formula  space group  case  method  remark  result
RhCu₂Al₄ intermetallic  Cmmm  -  r2SCAN  -  formation energy -0.54 eV per atom
V₃Co₂ intermetallic  C2/c  -  HSEsol  -  density of states within about 0.2 eV of the Fermi level 0.663 states/eV per atom
AlBiSe  Pnma  -  PBEsol+D3  doubtful  refractive index at 589 nm 4.484; extinction coefficient at 589 nm 0.839
scandium uranium copper silicide ScU₃Cu₈Si₈  I4mm  (001) plane strained biaxially by +4.5%  HSE06  -  theoretical band gap 0.00 eV